Computed values

monoclinic ZrO2(-111) ALD starting surface with 4.5 bridging hydroxyls (OH) per nm², reaction O-H* + MoO2Cl2 → O-MoO2Cl* + HCl (first ligand exchange), A = 1.33 nm² per surface cell | transition-state theory on RPBE//r2SCAN+rVV10 (remark: r2SCAN+rVV10 missed its lab check on barriers) | log10 of the rate constant of crossing the barrier in s⁻¹ (from the adsorbed state, 100 °C): 11.8 | log10 of the rate constant of crossing the barrier in s⁻¹ (from the adsorbed state, 200 °C): 12.0 | log10 of the rate constant of crossing the barrier in s⁻¹ (from the adsorbed state, 300 °C): 12.1 | log10 of the rate constant of crossing the barrier in s⁻¹ (from the adsorbed state, 400 °C): 12.2
gaseous CoFCl2, name: dichlorofluorocobalt | ωB97M-V//ωB97X-D3(BJ) (remark: not checked against measurements; not a one-electron transition, so may not be a spectrum's first strong band) | anion vertical detachment energy: 4.90 eV
Zr3Al in Pm-3m, No. 221, Zr-rich by 0.2 at.% | PBEsol + transition-state theory with r2SCAN vibrations (remark: the same calculation in r2SCAN missed its lab check on diffusion in compounds; leaves out a mechanism that could be faster; a lower path may exist) | Arrhenius activation energy at 300 °C of the net-transport (not tracer) diffusivity of Zr: 3.41 eV | log10 of the net-transport (not tracer) diffusivity of Zr in cm²/s at 100 °C: -45.7 | log10 of the net-transport (not tracer) diffusivity of Zr in cm²/s at 300 °C: -29.7 | log10 of the net-transport (not tracer) diffusivity of Zr in cm²/s at 400 °C: -25.2
bare Si(001) slab with the (2×1) reconstruction, band of the Ge-H stretch of GeH bonded to Ge and two Si (one mode per cell) at the reacting site after the step PH3(g) → PH2* + H* (at the two atoms of one dimer (bare Ge and bare Ge)), in-plane cell area of 2.4 nm² | PBEsol (remark: not checked against measurements; the product may have lower forms) | infrared intensity (per cell, field normal to the surface): 15 km/mol